First-principles data

An O atom (neighbours Ga at 1.78 Å (which has 4 O), Ga at 1.89 Å (4 O), Zn at 1.93 Å (4 O); 3.51 Å from the defect) at an O vacancy with one H 4.2 Å away (charge -1; as H on metal; the missing O was bonded to 2 In and 1 Zn; the metals nearest to the vacant site are In at 1.6 Å, In at 1.8 Å, Zn at 2.2 Å, Zn at 2.6 Å and In at 3.4 Å) in low-density a-InGaZnO4 (ρ = 5.24 g/cm³) was studied in LAK on r2SCAN geometries (remark: such values missed their lab check; a learned potential made the glass; metals trap two of the electrons, and in HSE06 such forms are almost never as stable as charge +1), where its ¹⁷O quadrupole coupling constant (C_Q) equals 4.91 MHz and its η_Q equals 0.46.
A Zr substitutional on Al next to a Zr substitutional on Al in AlN (most stable configuration of each charge state) was studied in r²SCAN (remark: not checked against measurements), where its charge-state +1 relaxation volume, Fermi level pinned to the valence band edge equals 18.8 Å3, its relaxation volume in charge state +1 with the Fermi level at the conduction band minimum equals 25.5 Å3, its rate of change of the formation energy with equibiaxial tensile strain in (001), charge +1, Fermi level at the top of the valence band equals -317 meV/%, its lowest slope of formation energy vs. tensile strain among defect orientations, uniaxial stress along [100], charge +1, Fermi level at the valence band maximum equals -127 meV/% and its maximum strain derivative of the defect formation energy over orientations, uniaxial tension along [100], charge state +1, Fermi level at the VBM equals -86 meV/%.
Within LAK on r2SCAN geometries, a Ga atom (bonded to 4 O; 3.20 Å from the defect) at interstitial H (charge -1; as a hydroxyl; nearest metals In at 2.7 Å, In at 2.8 Å, In at 2.8 Å, In at 3.0 Å and In at 3.0 Å) in amorphous In-Ga-Zn-O (In:Ga:Zn = 10:1:1) (remark: such values missed their lab check; a learned potential made the glass; metals trap two of the electrons, and in HSE06 such forms are almost never as stable as charge +1; includes a lasting rearrangement of the glass; the sign means little, as η is near 1) is found to have a gallium-71 quadrupolar coupling C_Q of -14.9 MHz.
Within optB88-vdW//rev-vdW-DF2, the elementary step SiH(CH3)3* → Si(CH3)3* + H* on the Ru(0001) surface precovered by 3.1 Me-amd nm⁻² (1.59 nm² cell, Me-amd: N,N'-dimethylacetamidinate) (remark: the same calculation in rev-vdW-DF2 missed its lab check on clean surfaces' barriers; the barrier may be too high, as the path starts above the reactants' lowest state; the clean surface's cell may differ in width; the clean surface's value is doubtful) is found to have a ΔΔE_TS (covered − clean, each vs. gas phase) of 1.05 eV.
Within PBEsol, diffusion of the interstitial H along the coincidence interface of tetragonal MoSi2(110) with Si-terminated 3C-SiC(111) (matched at 4:9 surface cells, rotated by 0.1°, SiC strained by -2% and -2.3%) (remark: the same calculation in r2SCAN missed its lab check; an idealized interface) is found to have a defect segregation energy with respect to bulk MoSi2 (negative = bound) of -1.17 eV.
Within rev-vdW-DF2, the band of the Si-O stretch of OH bonded to Ru and Si (mixed with the bend of CH bonded to two C and Ru; one mode per cell) at the reacting site before the step O-Ru(C5H5)* + H2O + H2O → O-Ru(OH)* + CpH + H2O (earlier: RuCp2 binds at O-H and loses Cp as CpH) on Q³ α-cristobalite SiO2(101) surface (4.9 SiOH nm⁻²) (1.6 nm² per periodic cell) (remark: not checked against measurements) is found to have an I_IR per cell (E ⊥ surface) of 14 km/mol.
Within PBEsol ΔSCF on r2SCAN+rVV10 geometries, an N atom (bonded to 2 C and Hf, and to Ta of the surface; N-C 1.47 to 1.48 Å, N-Hf 2.13 Å, N-surface Ta 2.37 Å) of intact adsorbed Hf(NEtMe)4 on bare cubic TaN(100), distorted (coverage 0.65 per nm²) (remark: not checked against measurements; the thin slab distorts; the surface is metastable, as it has a lower form; the slab is probably too thin, so it may be 0.4 eV off; the hole is probably overscreened in this small cell) is found to have a core-level N 1s binding-energy shift (relative to N bonded to 2 C and Hf in gaseous Hf(NEtMe)4, after adding the adsorbate-free surface's work function) of 0.34 eV.
An In substitutional on Ga next to a Fe substitutional on Ga in GaN (charge 0, spin 5/2, about Cs symmetry, nucleus: Fe with 4 N at 1.95 to 1.98 Å, part of the defect and with the most spin) was studied in r2SCAN on HSE06 geometries (remark: transition-metal guests' couplings missed their lab check; the orbital term is left out, and may be large), where its A_iso(⁵⁷Fe) equals -10.9 MHz and its ⁵⁷Fe dipolar hyperfine parameter A_dip (A∥ = A_iso + 2A_dip) equals -0.10 MHz.
An O atom (neighbours Ga at 1.83 Å (which has 5 O), Ga at 1.93 Å (5 O), In at 2.16 Å (6 O)) in amorphous indium gallium oxide with an atomic In:Ga ratio of 1:2 (pristine, quenched model 6, 1 eV broadening, energies calibrated against the measured ZnO peak) was studied in LAK with a full core hole on r2SCAN geometries (remark: such values missed their lab check; a learned potential made the glass), where its oxygen K-edge XAS onset (0.25 Mb cross-section threshold) equals 532.44 eV, its E_centroid (O K-edge XAS, 528–548 eV) equals 538.84 eV, its energy of the 1st of 4 peaks in the oxygen K-edge X-ray absorption spectrum equals 534.3 eV, its E_peak (O K-edge XAS, 2nd of 4 peaks) equals 535.6 eV, its oxygen K-edge NEXAFS peak position (3rd peak out of 4) equals 538.9 eV and its energy position of peak 4 of 4 in the O K-edge X-ray absorption near-edge structure equals 543.4 eV.
Within RPBE ΔSCF on r2SCAN+rVV10 geometries, an N atom (bonded to 2 C and Zr) of intact adsorbed ZrCp(NMe2)3 on clean W(110) (at a coverage of 0.88/nm²) (remark: its lab check passed, but had no case like this; partly dissociated, with a bond stretched by over 18%; the hole is probably overscreened in this small cell; a charge-transfer final state, so the main line may lie higher) is found to have a N 1s binding energy (referenced to the Fermi level, calibrated to one measured line) of 397.99 eV.
Within B3LYP-D4/C-PCM with no outer waters, [Y(C5H7O2)(OH)(H2O)5]+ in aqueous media (square antiprismatic, singlet, ligand bound by 2 carbonyl O; ligand, in any protonation state: acetylacetonate) is found to have a highest vibrational wavenumber in the harmonic approximation of 3839 cm⁻¹.
Within rev-vdW-DF2, c-CH(SiI3)CHCHCHCH adsorbed on HfSi(210) with Si termination (cell axes b < c < a) is found to have a change in zero-point energy upon adsorption of -0.02 eV, a net Bader charge of the adsorbate of -0.94 e, a work function shift on adsorption at 1 adsorbate per 1.07 nm² of 0.07 eV and an ω_max of the adsorbate (harmonic) of 3132 cm⁻¹.
the transition structure for formation of InClF2 and SiF(CH3)3 via gas-phase ligand exchange of InF3 with SiCl(CH3)3 (on the singlet surface) was studied in ωB97X-D3(BJ), where its absolute value of the imaginary frequency equals 163 cm⁻¹ and its net charge of the first reactant fragment from Hirshfeld population analysis equals -0.14 e.
an O vacancy defect near the interface of an amorphous SiO2 film with a β-Ga2O3(-201) substrate (β-Ga2O3 side of interface 1, 3.7 Å deep, site bound to 3 Ga atoms) was studied in HSE06 (remark: one site in one model), where its net spin polarization N↑ − N↓ in charge state +2 equals 0.00 Bohr magnetons and its closest Ga–Ga distance across the vacancy at charge +2 equals 3.95 Å.
A Cl atom (bonded to 2 Zn of the surface) of reacted TaCl5 (split into Cl4Ta (on F, O and Zn) and Cl (on Zn)) on fluorinated wurtzite-phase ZnO(10-10) carrying 11.9 F/nm² (at a coverage of 0.75/nm²) was studied in HSE06 ΔSCF on r2SCAN+rVV10 geometries (remark: its lab check passed, but had no case like this; the surface is metastable, as it has a lower form; other products may be lower), where its binding energy E_b of the chlorine 2p3/2 level with respect to the vacuum level of the surface without adsorbates (calibrated to one measured line) equals 205.59 eV.
Within optB88-vdW//rev-vdW-DF2, cyclic C(CHCO)CHCHCHCH adsorbed on the Rh(100) surface (remark: the same calculation in rev-vdW-DF2 missed its lab check) is found to have a formation energy relative to H2O(g), CH4(g) and H2(g) of 5.82 eV.
a tetragonal PbZr0.5Ti0.5O3(001) thin film (space group P4mm) with rhodium (001) top and bottom electrodes shorted together (16 cation planes thick, ending in (Zr,Ti)O2 below and PbO above, ordered alloy, fcc Rh strained to fit the film, single domain) was studied in PBEsol with a finer k-mesh on r2SCAN+rVV10 geometries (remark: not checked against measurements; the electrode is strained by up to 6.0%; an interface reacted), where its energy difference between the two polarisation directions (upward minus downward) equals -0.74 J/m².
Within HSE06 on r2SCAN geometries, an O atom (bonded to 3 Ga at 1.88 to 1.96 Å) in amorphous In-Ga-Zn-O (In:Ga:Zn = 3:2:1) (quenched sample no. 6, free of defects) (remark: such values missed their lab check; a learned potential made the glass) is found to have a ¹⁷O quadrupole coupling constant (C_Q) of 6.22 MHz.
Within PBEsol on r2SCAN geometries, Mg migration by the vacancy mechanism in Ru2Al3 (I4/mmm) (on Ru's site, paired with a vacancy of Ru) (remark: not checked against measurements) is found to have a binding energy of the solute–vacancy pair (positive values mean binding) of 0.37 eV.
the first intermediate in the aqueous cleavage of the Si-Si bond of SiH2-Si on an edge of a ten-atom cage cut from silicon and capped with H, as on a (100) face (a cluster model of silicon) by HF (3 further explicit waters, etchant at 1 mol/L, associative path; at this point: adduct) was studied in B3LYP-D4/C-PCM, where its Si-Si bond distance (bond to the leaving group) equals 2.478 Å, its Si–F distance to the incoming group equals 1.878 Å and its ∠(new ligand–central atom–leaving group) equals 173 degrees.
Within r²SCAN, Er on Zr's site in HfZrO4 (P21) (an ordered alloy) is found to have a number of unpaired electrons outside 4f shells in charge state +1 of 0.0, a number of unpaired electrons outside 4f shells in charge state 0 of 1 and a number of unpaired electrons outside 4f shells in charge state -1 of 0.0.
Within HSE06 ΔSCF on r2SCAN geometries, an O atom (neighbours Ga at 1.82 Å (which has 4 O), Ga at 1.84 Å (4 O), In at 2.25 Å (6 O)) in amorphous In-Ga-Zn-O (In:Ga:Zn = 2:3:1) (quenched sample no. 3, free of defects) (remark: not checked against measurements; a learned potential made the glass) is found to have an E_B(O 1s) − ⟨E_B(O 1s, defect-free film)⟩ of 0.04 eV.
Within r²SCAN, a W substitutional on Ge in argutite (GeO2) (μ_tot(q = +1) = 1 μB, μ_tot(q = 0) = 2 μB) (remark: one charge would lose its carrier to a band; from an extrapolated curve; such barriers missed their lab check, and real ones can be far lower) is found to have an electron capture barrier from Marcus theory (initial charge state +1) of 0.24 eV and a nonradiative hole capture barrier in the Marcus approximation, charge state 0 before capture of 1.19 eV.
Within r2SCAN with HSE06 band edges, a Pt substitutional on Mg in MgZn7Se8 (#216) (alloy with ordered site occupancies) is found to have a ZPL energy for electron capture by the +1 charge state of 1.65 eV, a d_FC (electron capture, initial charge state +1) of 0.31 eV, an average phonon energy for electron capture in charge state +1 of 18 meV, a lower bound on the electron–phonon coupling strength (Huang–Rhys S) for electron capture at defect charge +1 of 17.1, a classical barrier for nonradiative electron capture in the +1 charge state of 1.45 eV and an emission linewidth at room temperature for electron capture by the +1 charge state of 0.30 eV.